DFT results

At the harmonic transition-state theory on optB88-vdW//rev-vdW-DF2 level, CH3C(a) → CH2C(a) + H(a) on the Mo(111) facet (remark: the same calculation in rev-vdW-DF2 missed its lab check on barriers) shows a log10 of the forward rate constant in s⁻¹ (200 °C) of 9.9, a log10 of the forward rate constant in s⁻¹ (300 °C) of 10.4, a log10 of the forward rate constant in s⁻¹ (400 °C) of 10.7 and a log10 of the backward rate constant in s⁻¹ (300 °C, per site at unit coverages) of 6.8.
At the r2SCAN+rVV10 level, the reaction Ni(CH3)* + F* → Ni vacancy + NiF(CH3)(g) at a top Ni atom (originally bonded to 5 F) on NiF2 (110) surface (1.20 nm² cell) (remark: not checked against measurements) shows a desorption energy of the etch product of 4.61 eV.
According to RPBE on rescaled r2SCAN geometries, the Ti-F complex (substitutional Ti and off-center substitutional F on two Al sites) in Al (aluminium) [Fm-3m] (108-site supercell) (remark: the same calculation in r2SCAN missed its lab check on indium's pairs in Cu and Ag; takes r2SCAN's k-mesh correction, which is too large for this functional; may include binding to the vacancy beside F; the interaction reaches far, so further shells and periodic images may matter; may not be converged with the k-mesh) has a binding energy (of the most stable configuration found, positive if they attract) of 0.116 eV.
According to LAK on r2SCAN geometries, an In atom (bonded to 5 O; 3.65 Å from the defect) at an O vacancy (charge 0; the missing O was bonded to 3 In; nearest metals In at 1.9 Å, In at 2.0 Å, In at 3.0 Å, Zn at 3.3 Å and In at 3.6 Å) in amorphous InGaZnO4 with a low mass density of 4.75 g cm⁻³ (remark: such values missed their lab check, which had only other elements; a learned potential made the glass) has a quadrupole coupling C_Q of ¹¹⁵In of 266 MHz.
At the r2SCAN+rVV10 level, the reaction Si-O + H2 → Si-H + H-O of one molecule with one Si-O bond in amorphous SiOCN with 11% H (modelled as Si40O40N18C10H14) (at one 1.68 Å bond picked for a low transition state, with the attacked Si bonded to 2 O, 1 N and 1 C, and the leaving O to 2 Si at an angle of 153° to the bond, with the molecule beside it, before it reacts) (remark: the glass is a bond-switching model) shows a Bader charge of the attacked Si of 3.04 e, a Bader charge of the leaving O of -1.63 e, a Bader charge of the molecule's attacking H of -0.03 e and a Bader charge of the transferred H of 0.03 e.
At the LAK on r2SCAN geometries level, an In atom (neighbours O at 2.11, 2.12, 2.15 and 2.21 Å; nearest metal Ga at 3.24 Å; 2.31 Å from the defect) with the most spin in its sphere at an O vacancy (charge +1; the missing O was bonded to 3 In and 1 Zn; nearest metals In at 2.3 Å, Zn at 2.5 Å, In at 2.5 Å, In at 2.6 Å and In at 3.0 Å) in amorphous In-Ga-Zn oxide (In:Ga:Zn = 1:3:6) (remark: not checked against measurements; a learned potential made the glass; it may ionize in a larger cell; the isotropic part lacks core polarization; this form is never the stable one in HSE06) shows an isotropic ¹¹⁵In hyperfine coupling of 3101 MHz, a principal ¹¹⁵In hyperfine value (smallest in size) of 3052 MHz, a principal ¹¹⁵In hyperfine value (middle in size) of 3058 MHz and a principal ¹¹⁵In hyperfine value (largest in size) of 3193 MHz.
At the HSE06+D3(BJ)//r2SCAN+rVV10 level, a single Co adatom on Si(111), with one CH3 on each top Si atom (unreacted with the surface) (remark: the same calculation in r2SCAN+rVV10 missed its lab check; an atom lies within the surface) shows a binding energy against the free atom (positive if bound) of 1.97 eV.
According to transition-state theory on ωB97M-V//r2SCAN+rVV10, ethanol adsorbed on amorphous Al2O3 film surface with an areal OH density of 7.2/nm² (1.11 nm² cell) (remark: not checked against measurements; one patch of a glass that a learned potential made; the slab has a lower form) has a Arrhenius activation energy of molecular desorption (250 °C) of 1.07 eV, a log10 of the rate constant of molecular desorption in s⁻¹ (150 °C) of 4.5, a log10 of the rate constant of molecular desorption in s⁻¹ (250 °C) of 6.9, a log10 of the rate constant of molecular desorption in s⁻¹ (350 °C) of 8.6 and a log10 of the rate constant of molecular desorption in s⁻¹ (450 °C) of 9.7.
At the HSE06 (partly with r2SCAN force constants) + T-matrix and Boltzmann transport level, a Ru atom occupying a C lattice site in 4H-carborundum [P6_3mc] (4H polytype, quasi-cubic (k) C site, neutral, 1e20 defects/cm³) (remark: the same calculation in r2SCAN missed its lab check; from a small supercell, whose images affect the defect strongly; rough, as it relaxed to another structure than r2SCAN's; that move may be an artifact of one k-point) shows a mean phonon-defect scattering rate from the mass change alone (2 THz) of 0.90 ns⁻¹, a mean phonon-defect scattering rate from the mass change alone (3 THz) of 6.5 ns⁻¹, a mean phonon-defect scattering rate from the mass change alone (4 THz) of 39 ns⁻¹, a mean phonon-defect scattering rate from the mass change alone (6 THz) of 370 ns⁻¹, a mean phonon-defect scattering rate from the mass change alone (8 THz) of 89 ns⁻¹ and a mean phonon-defect scattering rate from the mass change alone (12 THz) of 72 ns⁻¹.
According to r2SCAN-D4//ωB97X-D3(BJ), the gas-phase abstraction Ru(dmbd)(CO)3 + OH → Ru(CH3C(CH2)C(CH2)CH2)(CO)3 + H2O (dmbd: 2,3-dimethylbutadiene) (remark: the same calculation in ωB97M-V missed its lab check on activation energies) has an activation enthalpy at 298 K (from separated reactants, doublet path) of -31.8 kJ/mol.
At the LAK on r2SCAN geometries level, an O atom (bonded to 4 In at 2.13 to 2.43 Å) in a-In-Zn-O (cation ratio In:Zn = 1:1) (defect-free, quenched sample 4) (remark: such values missed their lab check; a learned potential made the glass) shows a quadrupole coupling C_Q of ¹⁷O of -2.40 MHz.
At the r2SCAN molecular dynamics level, one impact of a neutral 25 eV He atom on pristine tungsten (100) surface (incident along the normal, on a line that passes 1.41 Å from W at the top and 1.74 Å from W at the top, slab at 0 K, depths below the host's highest atom, negative above it) (remark: one trajectory, not a mean) shows a kinetic energy of the slab (at 82.6 fs) of 1.77 eV and a kinetic energy of the slab (at 208.6 fs) of 1.40 eV.
At the r2SCAN on r2SCAN+rVV10 geometries level, an O atom (bonded to C and Ti) of intact adsorbed Ti(OMe)4 on pristine RuAl(110) (coverage 1.00 per nm²) shows a Bader charge of O (ground state) of -1.16 e, a Bader charge of O (with the core hole, counting its charge) of -0.70 e and an adsorbate's gain of Bader electrons with the core hole (which overstates the charge transfer) of 0.63.
According to HSE06 on r2SCAN geometries, an O atom (bonded to 2 In and 1 Ga; 3.35 Å from the defect) at an O vacancy (charge 0; the missing O was bonded to 1 In and 3 Zn; nearest metals In at 1.7 Å, Zn at 2.0 Å, Zn at 2.3 Å, Zn at 2.5 Å and Zn at 3.4 Å) in amorphous phase of In-Ga-Zn-O with 3:1:2 cation stoichiometry (remark: such values missed their lab check; a learned potential made the glass; it may ionize in a larger cell) has a quadrupole coupling C_Q of ¹⁷O of 5.24 MHz.
According to r²SCAN, substitutional N in diamond (carbon) (charge +1) has a displacement of N from the lattice site of 0.00 Å.
At the optB88-vdW//rev-vdW-DF2 level, MoO2/MoSi2(10-11) (hexagonal phase, Si termination) (remark: the same calculation in rev-vdW-DF2 missed its lab check on binding energies) shows a harmonic free energy of adsorption at 10 Pa (200 °C) of -4.55 eV, a harmonic free energy of adsorption at 10 Pa (300 °C) of -4.25 eV and a harmonic free energy of adsorption at 10 Pa (400 °C) of -3.95 eV.